Computed values

trigonal ordered Cd0.5Zn0.5S0.25Se0.75 [#156]; PET-OMAD-S (machine-learned potential); second-order elastic constant C44 16.71 GPa; Poisson's ratio ν_H in the Hill approximation 0.344; v_L (polycrystal) 3.979 km s⁻¹; transverse sound velocity v_t of the polycrystalline aggregate 1.938 km s⁻¹; Debye temperature (elastic) 223.7 K
triclinic C4H12I4N2 [#2], 3 GPa; HLE17 (remark: doubtful); conduction-band effective mass 1.85 mₑ
Ag2VPO6 [C2/m], +2% biaxial strain in the (100) plane; r2SCAN; strain energy per atom 5.685 meV per atom; average in-plane normal stress (+ tensile, − compressive) 3.977 GPa
triclinic C2H8ClNOGe [#2], 1.5 GPa; rVV10; orientationally averaged effective hole mass (harmonic average) 2.712 mₑ
monoclinic Hf2NbTe6 [#12]; rev-vdW-DF2; electronic density of states near the Fermi level (within about 0.2 eV) 0.514 states/eV per atom
orthorhombic BaPbTi2O6 [#38]; r2SCAN (remark: doubtful); conduction-band effective mass 0.86 mₑ
monoclinic MgCuAgI4 [#5]; HSE06; unit cell dimension a 9.098 Å; unit-cell parameter b 12.34 Å; lattice constant c 6.432 Å; volumetric mass density 4.576 g/cm³; average nearest-neighbor distance ⟨d_NN⟩ 2.694 Å
CuGa2S4 [P-3m1], on the lattice of CrGa2S4; PBEsol+DMFT; highest long-lived on-site d-electron moment in the paramagnetic (PM) phase 0.082 Bohr magnetons; maximum instantaneous local moment of a d shell 0.527 Bohr magnetons; mass enhancement factor 1.062
tetragonal Sr4Hf3O10 [#139], 10 GPa; PET-OMat-S+D3(BJ) (machine-learned potential); cell volume per atom 13.6 Å³ per atom
rhombohedral KInBa2Br6 [#146]; HSE06; formation energy from the elements -2.00 eV/atom
CdSn3O4 [I4mm], at 6 GPa; rVV10; cell volume per atom 15.9 Å³ per atom
tetragonal Ga4NPAs2 [#121]; GFN1-xTB (tight binding); relative energy vs. P-4m2 ordering 13.21 meV per atom
rhombohedral MgBi2Te4 [#166]; evGW0@PBEsol; theoretical E_g 1.09 eV
tetragonal FeRh2Al [#123]; PET-OMat-S (machine-learned potential) (remark: without LO-TO splitting); ω_max(Γ) 331 cm^-1
orthorhombic ordered NiSn0.25Si0.75 [#35]; PBEsol; Debye temperature (elastic) 421.7 K
CdGe4Se5 [I4/mmm]; r2SCAN (remark: doubtful: the gap is so narrow that the bands may be crossed or inverted); theoretical direct band gap 0.285 eV